Simulation summary

the gas-phase dissociative electron attachment e⁻ + WCp(CO)(NO) → WCp(NO)⁻ + CO
functional: r2SCAN-D4//ωB97X-D3(BJ)
remark: not checked against measurements; a ground state's spin is unsure
thermochemical threshold at 0 K: 1.36 eV

(111) surface of silicon with one H atop every top-layer Si atom, etch step (*Si)3SiBr + Br(g) → (*Si)2SiBr2 + *Si• (Br• breaking the Si-Si back bond), 1.15 nm² supercell
functional: HSE06-D3(BJ)//r2SCAN+rVV10
remark: this method missed its lab check on barriers; a barrierless path may exist; its electronic state is in doubt; semilocal DFT tends to lower or remove radicals' barriers; the etchant has already bound at the start; the saddle covers only part of the step; the saddle may be that of another motion
transition-state energy relative to the final state, ETS − EFS: 0.21 eV

Si5H12 on hydroxylated α-Al2O3(0001) with 15.3 bridging OH per nm², adsorbed as the whole molecule, 0.73 per square nanometre
functional: RPBE-D3//r2SCAN+rVV10
remark: not checked against measurements
adsorption energy E_ads (negative = exothermic): -0.56 eV

single copper adatom on ruthenium (0001) subjected to 1.5% in-plane biaxial compression
functional: transition-state theory on PBEsol with r2SCAN+rVV10's prefactor
remark: not checked against measurements
hop frequency per pathway in the easiest direction at 25 °C: 2.1e+10 s⁻¹
hop frequency per pathway in the easiest direction at 100 °C: 5.2e+10 s⁻¹

wurtzite GaN (P63mc), Ni on Ga's site, charge 0, spin 3/2, about C3v symmetry, nucleus: Ni with 4 N at 1.94 to 1.95 Å, part of the defect and with the most spin
functional: HSE06
remark: not checked against measurements
nuclear quadrupole coupling constant e²qQ/h of ⁶¹Ni: -0.54 MHz

TiSi2 (Cmcm), Ti vacancy
functional: RPBE + dilute-defect thermodynamics
remark: not checked against measurements
low-temperature effective formation energy at exact stoichiometry: 0.79 eV

otherwise clean Si(001)-2×1, with its top layer of Ge, reaction SiH2Cl* → SiHCl* + H* (decomposition of an adsorbed fragment; the group's H moves to a surface Ge atom that is three or more bonds from its site, and its Si atom bonds to a surface Ge atom that is three or more bonds from its site) at the two atoms of one dimer (Ge-SiH2Cl and Ge-Cl), 2.36 nm² cell
functional: r2SCAN+rVV10
remark: not checked against measurements
ΔE_rxn, product at the best site found: -0.29 eV

reaction Cu(acac)2* → Cu(acac)* + acac* on Al-terminated θ-CuAl2(001) precovered with 10.9 O per nm², 1.83 nm² cell, acac: acetylacetonate
functional: optB88-vdW//rev-vdW-DF2
remark: the same calculation in rev-vdW-DF2 missed its lab check on clean surfaces' barriers; the layer has a lower arrangement that the search missed; the surface itself rearranges; counts from the reactant's rearranged layer; the top may be too high, as its layer is in a higher form than the reactant's; only an estimate, as no saddle converged; it binds differently on the clean surface; the clean surface's cell may differ in width; the clean surface's value is doubtful; further bonds break past the saddle; the top lies below the separated reactants or products
transition-state energy relative to that on the clean surface, both referenced to the gas phase: -0.24 eV